Simulation summary

crystal & space group & theory & result \\
\hline
RbNa2MoO4 & I-42m, no. 121 & r2SCAN+U & field gradient Vzz (Rb) -2.19 ×10²¹ V/m²; field gradient's asymmetry (Rb) 0.00; quadrupole coupling size (Rb) 7.07 MHz; highest NQR line (Rb) 3.54 MHz; field gradient Vzz (Na) 2.19 ×10²¹ V/m²; field gradient's asymmetry (Na) 0.00 \\
Rh2Zn2Al7 & C2/m & r2SCAN meta-GGA & field gradient Vzz (Rh) 2.32 ×10²¹ V/m²; field gradient's asymmetry (Rh) 0.29; field gradient Vzz (Zn) 3.64 ×10²¹ V/m²; field gradient's asymmetry (Zn) 0.54; quadrupole coupling size (Zn) 10.8 MHz; highest NQR line (Zn) 3.07 MHz \\
C11H19NO4 & P1, no. 1 & r2SCAN+rVV10 & field gradient Vzz (N) -9.83 ×10²¹ V/m²; field gradient's asymmetry (N) 0.03; quadrupole coupling size (N) 4.86 MHz; highest NQR line (N) 3.68 MHz \\
melilite-type Ba2ZnGe2OS6 & - & r2SCAN meta-GGA & field gradient Vzz (O) 11.1 ×10²¹ V/m²; field gradient's asymmetry (O) 0.63; quadrupole coupling size (O) 6.85 MHz; highest NQR line (O) 1.93 MHz \\
SrSe & P63/mmc, no. 194 & r2SCAN+rVV10 & field gradient Vzz (Sr) -0.86 ×10²¹ V/m²; field gradient's asymmetry (Sr) 0.00; quadrupole coupling size (Sr) 6.37 MHz; highest NQR line (Sr) 1.06 MHz; field gradient Vzz (Se) 2.47 ×10²¹ V/m²; field gradient's asymmetry (Se) 0.00 \\
Co6ZnAs4 & P-6m2, no. 187 & r2SCAN meta-GGA & field gradient Vzz (Zn) -0.18 ×10²¹ V/m²; field gradient's asymmetry (Zn) 0.00; quadrupole coupling size (Zn) 0.544 MHz; highest NQR line (Zn) 0.163 MHz \\
Ba2Ca2Sb2F & I4/mmm, no. 139 & r2SCAN+rVV10 & field gradient Vzz (F) -1.68 ×10²¹ V/m²; field gradient's asymmetry (F) 0.00 \\
Na4LiReO6 & C2/m & r2SCAN meta-GGA & field gradient Vzz (Li) 0.28 ×10²¹ V/m²; field gradient's asymmetry (Li) 0.12; quadrupole coupling size (Li) 0.273 MHz; highest NQR line (Li) 0.137 MHz; field gradient Vzz (Re) -15.3 ×10²¹ V/m²; field gradient's asymmetry (Re) 0.56 \\
Rb2CaZn2O4 & C2/m, no. 12 & r2SCAN meta-GGA & field gradient Vzz (Rb) -3.57 ×10²¹ V/m²; field gradient's asymmetry (Rb) 0.40; quadrupole coupling size (Rb) 11.5 MHz; highest NQR line (Rb) 5.91 MHz; field gradient Vzz (Ca) 6.54 ×10²¹ V/m²; field gradient's asymmetry (Ca) 0.33 \\
C14H16CdN2O6 & P21/c & r2SCAN+rVV10 & field gradient Vzz (N) -7.41 ×10²¹ V/m²; field gradient's asymmetry (N) 0.23; quadrupole coupling size (N) 3.66 MHz; highest NQR line (N) 2.96 MHz; field gradient Vzz (Cd) -5.10 ×10²¹ V/m²; field gradient's asymmetry (Cd) 0.67 \\
Cu6Zn8Si & R-3, no. 148 & r2SCAN meta-GGA & field gradient Vzz (Cu) -1.56 ×10²¹ V/m²; field gradient's asymmetry (Cu) 0.59; quadrupole coupling size (Cu) 8.32 MHz; highest NQR line (Cu) 4.39 MHz; field gradient Vzz (Si) 5.61 ×10²¹ V/m²; field gradient's asymmetry (Si) 0.00 \\
La6Ir3Ge & P21/m, no. 11 & r2SCAN meta-GGA & field gradient Vzz (Ge) -2.28 ×10²¹ V/m²; field gradient's asymmetry (Ge) 0.91; quadrupole coupling size (Ge) 10.8 MHz; highest NQR line (Ge) 1.68 MHz \\
TiPd4Au & Cmme & r2SCAN meta-GGA & field gradient Vzz (Ti) 1.43 ×10²¹ V/m²; field gradient's asymmetry (Ti) 0.02; quadrupole coupling size (Ti) 8.54 MHz; highest NQR line (Ti) 1.83 MHz \\
CsFeMo2O8 & P-3m1, no. 164 & r2SCAN+U & field gradient Vzz (Mo) 2.38 ×10²¹ V/m²; field gradient's asymmetry (Mo) 0.01; quadrupole coupling size (Mo) 1.26 MHz; highest NQR line (Mo) 0.379 MHz \\
Fe4Ni15Ge & P4/mmm & r2SCAN meta-GGA & field gradient Vzz (Ge) 0.61 ×10²¹ V/m²; field gradient's asymmetry (Ge) 0.00; quadrupole coupling size (Ge) 2.90 MHz; highest NQR line (Ge) 0.484 MHz \\
LiAg3Te2 & C2/m, no. 12 & r2SCAN meta-GGA & field gradient Vzz (Li) 0.06 ×10²¹ V/m²; field gradient's asymmetry (Li) 0.64; quadrupole coupling size (Li) 0.058 MHz; highest NQR line (Li) 0.031 MHz \\